Computed values

r2SCAN+rVV10 gives Sb on the Te site in InGaSTe in P-6m2 (1 out of 8) (remark: doubtful: the moment doesn't fit the electron count, so bands are partly filled on this k-mesh) a net spin magnetization integrated over the cell of 0.639 Bohr magnetons and a maximum spin magnetic moment on a single atom of 0.200 Bohr magnetons.
r2SCAN+D3(BJ) gives NbSe2IBr in P-1 a calculated smallest direct gap of 1.185 eV.
DFT-HSE06 gives Hg on the In site in TiAl3-type Pd3In in I4/mmm (1 out of 8) a near-Fermi-level density of states (DOS, window half-width ≈ 0.4 eV) of 0.303 states/eV per atom.
HSEsol predicts that HgTeSe2 in C2/m has a calculated smallest direct gap of 1.147 eV and a directionally averaged hole effective mass (harmonic mean) of 0.486 mₑ.
GAM predicts that Sc on the Ta site in TaMn2Ga in P4/mmm (1 out of 8) has a near-Fermi-level density of states (DOS, window half-width ≈ 0.4 eV) of 0.824 states/eV per atom, a near-E_F spin polarization of 1.68 %, a net spin magnetization integrated over the cell of 31.39 Bohr magnetons and a maximum spin magnetic moment on a single atom of 2.441 Bohr magnetons.
PET-OMat-S (machine-learned potential) gives the LiLuNiGe(110) surface in F-43m (8.7-Å-thick slab) a surface energy of 0.83 J/m2.
DFT-PBEsol predicts that Co on the Fe site in Nb2V3Fe in R-3m (1 out of 4) has a near-Fermi-level density of states (DOS, window half-width ≈ 0.4 eV) of 1.091 states/eV per atom.
DFT-HSE06 gives the half-Heusler NbCoGe(110) surface (18.0-Å-thick slab) a calculated smallest direct gap of 0.349 eV.